With r2SCAN, we obtain for hafnium manganese antimonide (Hf4MnSb2) (I4/mcm, no. 140) an atomic volume of 22.1 A^3/atom. With r2SCAN, we obtain for GeLaS3 (P2_1/c, no. 14) a bulk-to-shear modulus ratio of 2.08, a longitudinal sound velocity of 4.29 km s⁻¹, a sound velocity v_T (shear mode) of 2.32 km s⁻¹, a Debye velocity of 2.59 km s⁻¹, a Θ_D of 267 K and a minimum phonon thermal conductivity of 0.60 W/m·K. Calculations on scandium rhodium copper silicide (Sc2Rh5CuSi2) (P4/mbm, no. 127) with r2SCAN yield a resistivity × MFP, worst axis of 34.6 ×10⁻¹⁶ Ω m². Calculations on MnAsO4 (P21/c) with r2SCAN+U yield a magnetic moment of 0.67 μB per atom. Calculations on CaLa2S4 (I-42d) with r2SCAN yield a modulus of rigidity of 35.5 GPa, a Young's modulus of 90.4 GPa, a transverse contraction ratio of 0.28, a density ρ of 4.49 g/cm3, a bulk modulus (K) of 67.0 GPa and a universal elastic anisotropy index of 0.26. In the lab, CaLa2S4 (I-43d) shows a Poisson's ratio of 0.25. In the lab, CaLa2S4 (phase not stated) shows a Young's modulus of 96 GPa (described as glass-ceramic) and a density of 4.53 g/cm³ (cubic). Calculations on C6H16N2O10Te2V2 (P-1, no. 2) with r2SCAN with spin–orbit coupling yield a valence-band spin splitting Δ_v of 0.00 meV, a spin-splitting coefficient α_VB of 0.00 eV Å, a spin-orbit-induced spin splitting in the conduction band of 0.00 meV and a spin-splitting coefficient α for conduction electrons of 0.00 eV Å. With r2SCAN, we obtain for the Mg-Ga-Sn compound Mg5GaSn6 (Cmmm, no. 65) a Fermi-level density of states of 0.38 per eV per atom. Calculations on calcium zinc fluoride (CaZn2F6) (C2/m, no. 12) with r2SCAN yield a b-axis hole effective mass of 2.5 m0, an effective hole mass 11° away from the [101] direction of 3.5 m0 and an effective hole mass 13° away from the [10−1] direction of 43 m0. With r2SCAN, we obtain for the Sr-Au-In compound SrAu2In (P6_3/mmc, no. 194) a CIELAB lightness of 81, an a* value of 7, a CIELAB b* (+ yellow, − blue) of 9 and a C* value in CIELAB color space of 11. Calculations on barium silver hafnium sulfide (Ba2AgHfS5) (Cmc2_1, no. 36) with r2SCAN+rVV10 yield an atomic volume of 24.9 A^3/atom. With r2SCAN, we obtain for molybdenum cobalt phosphide (MoCoP2) (Pnma, no. 62) an atomic volume of 12.7 A^3/atom. With r2SCAN+rVV10, we obtain for rubidium potassium chloride (Rb2KCl3) (Immm, no. 71) an energy spacing of the two uppermost valence bands of 0.00 eV.